compound, symmetry, case, theory, remark, result
H-phase Ti2AlN, -, "Pb_Ti center, 25% Pb", DFT (r2SCAN), "doubtful: the average over energy may be far from the value at the Fermi level itself, and can even change the other way", DOS within ~0.4 eV of EF 0.430 states/eV per atom
W6Ag, "R-3, no. 148", "(10-11) surface, 7.8 Å film", vdW-DF-cx, doubtful: it includes the strain energy of another functional's geometry, E_surf 3.61 J/m2
Ba2Pd4GaSb3, P-4m2, "neutral Ba vacancy, 30-atom cell", DFT (PBEsol), -, DOS within ~0.4 eV of EF 0.541 states/eV per atom
Ru2PtGa3, "P4/mmm, no. 123", "V_Ga (q = 0) center (next to 6 Ga, 4 Pt and 4 Ru), 24-atom cell, from the pure elements", DFT (PBEsol), -, formation enthalpy 2.35 eV
ordered AgCl0.5Br0.5, "I-42d, no. 122", "S_Cl center, 1 in 8", DFT (PBEsol), -, calculated max. energy gap near EF 0.693 eV; calculated energy gap between occupied and unoccupied states 0.000 eV
ZrRh3Ge2, "P63/mmc, no. 194", "(10-10) surface, 3.7 Å film", vdW-DF3-opt1, -, DOS within ~0.2 eV of EF 0.729 states/eV per atom
ZnInGaSnN4, "Pm, no. 6", -, WC, doubtful: it includes the strain energy of another functional's geometry, energy relative to the composition-weighted average of ZnGa2SnN4 and ZnIn2SnN4 in their Pmm2 forms 4.005 meV atom⁻¹
Ag5Cu2, "I4/mmm, no. 139", "(101) surface, 11.3 Å film", rMS-RPBEl, -, calculated band-gap energy 0.00 eV
TaV4S8, "C2/m, no. 12", -, DFT (r2SCAN), -, magnetic moment 0.54 Bohr magnetons per atom
Nb6CS7, "P1, no. 1", middle pair, DFT (PBEsol), doubtful, binding energy Eb of the defect pair (negative for attraction) 0.017 eV
Zr3ScFeCo3, C2/c, -, MACE-MPA-0 (machine-learned potential), -, S-wave velocity of the polycrystalline material 2.581 km s⁻¹; Debye temperature ΘD from the average sound velocity 342.3 K
Ca2Co4Ga5Ge, P1, far pair, AM05, -, DOS within ~0.4 eV of EF 0.648 states/eV per atom
MgRuGa, I4mm, -, HSEsol+SOC, -, DOS within ~0.2 eV of EF 0.295 states/eV per atom; mean magnitude of the group velocity on the Fermi surface 6.542 10⁵ m/s
ordered Zr0.25Ti0.75Pd3, "P4/mmm, no. 123", "Zr_Pd (q = 0) center (site 1 of 5), 32-atom cell", DFT (r2SCAN), -, DOS within ~0.4 eV of EF 0.435 states/eV per atom
CaBi2ZrO6, "R3, no. 146", "Zr_Bi (q = 0) center (site 2 of 2), 30-atom cell, from the pure elements", DFT (LDA), doubtful: it includes the strain energy of another functional's geometry, formation enthalpy -4.46 eV
Ca2AuGa, "Fm-3m, no. 225", "Al_Ga center, 1 in 8", hybrid DFT (HSE06), -, DOS within ~0.4 eV of EF 0.484 states/eV per atom